rVV10 gives Fe3SnS2 (P63/mmc) a net magnetic moment of 1.20 μB per atom.
DFT-PBEsol gives Pb4SnSeTe4 (I4/mmm) an extinction coefficient at 193 nm of 1.686.
DFT-HSE06 predicts that intermetallic MgIrSn2 (Cmcm) has a density of states within about 0.2 eV of the Fermi level of 0.222 states/eV per atom.
DFT-PBEsol gives Mg4MnCd3S4Te4 (Cm) (+4.5% uniaxial strain along [010]) a calculated band gap of 1.10 eV.
DFT-PBEsol gives intermetallic Sc3CoPt2 (P4/mmm) (+0.75% biaxial strain in the (001) plane) a lattice constant a of 3.247 Å, a lattice constant c of 9.435 Å, a density of 9.748 g/cm³, a mean distance to the nearest neighbour of 2.769 Å, a shortest distance from Sc to its first shell of neighbours of 2.735 Å and a longest distance from Sc to its first shell of neighbours of 3.247 Å.
SevenNet-0 (machine-learned potential) gives intermetallic Nb2Co8NiAl (P3m1) a shear modulus (Hill average) of 25.44 GPa, a Young's modulus (Hill average) of 72.84 GPa, an elastic constant C11 of 246.3 GPa, an elastic constant C12 of 145.4 GPa, an elastic constant C13 of 136.8 GPa and an elastic constant C33 of 264.2 GPa.
DFT-r2SCAN gives intermetallic Ti2CoZn (P4/mmm) a lattice constant a of 3.013 Å, a lattice constant c of 6.178 Å, a density of 6.516 g/cm³ and a mean distance to the nearest neighbour of 2.601 Å.
DFT-HSE06 predicts that ruthenium cobalt nickel germanide (RuCo2NiGe2) (P3m1) (remark: doubtful) has a volume of 12.7 Å³ per atom.